Simulation summary

| formula | space group | theory | remark | formation energy [eV/atom] |
|---|---|---|---|---|
| Li2Y | Fd-3m | SevenNet-l3i5 (machine-learned potential) | - | 0.09 |
| Sn3CdS4 | P4mm | SevenNet-l3i5 (machine-learned potential) | doubtful: it includes the strain energy of another functional's geometry | -0.30 |
| Ti2Mo2Co5Ni | P4/mmm | DFT-PBE | - | -0.07 |
| Ti2BiNaO6 | P4mm | PW91 | doubtful: it relaxed to a cell whose proportions differ from the given one's by over 8% | -2.61 |
| SrV2O6 | Fm-3m | DFT-PBEsol | doubtful: it includes the strain energy of another functional's geometry | -2.51 |
| Te3MoO12 | P4/m | DFT-r2SCAN | - | -1.13 |
| Ga3Al3K2 | R3m | PET-MAD-S 1.6 (machine-learned potential) | - | 0.33 |
| Hf6CO | P312 | DFT-PBEsol | - | -0.99 |
| GeSc2Te4 | I-4m2 | DFT-PBE | - | -0.81 |
| VW3Se6Te2 | P3m1 | MACE-MPA-0 (machine-learned potential) | doubtful: it includes the strain energy of another functional's geometry | -0.43 |
| Cu3Au-type InAg3 | - | DFT-r2SCAN | - | -0.03 |
| Zr2SrBaO6 | Fm-3m | DFT-PBEsol | - | -3.38 |